cubic titanium disulfide (space group #227), Ge_Ti center, 1 out of 16 | r2SCAN+SOC | substitutional energy: 4.24 eV
Cu3Au-type InNi3, Mn_In center, 1 out of 8 | HSE06 (remark: doubtful: it includes the strain energy of another functional's geometry) | substitutional energy: -0.26 eV
Sc5Pt4Ga (space group P4/mmm), Hg substituting for Ga, 1 in 4 | PBEsol | substitutional energy: 0.34 eV
C6Ti2V3Zr (space group #12), Mo_Ti center, 1 out of 4 | LDA (remark: doubtful: it includes the strain energy of another functional's geometry) | substitutional energy: 1.76 eV